At the r2SCAN level, Zr4CN (space group I41md) shows a mass density of 6.49 g/cm^3, a formation energy ΔE<sub>cp</sub> relative to the most competing phases of 32 meV/atom, a cohesive energy per atom of 6.89 eV per atom and a total DOS at the Fermi energy of 0.62 per eV per atom. At the isotropic Eliashberg theory in r²SCAN level, orthorhombic niobium nickel silicide Nb<sub>2</sub>NiSi<sub>2</sub> (space group Immm) shows a T<sub>c</sub> (iso. Eliashberg, r2SCAN, incl. any SOC correction) of 0.0 K.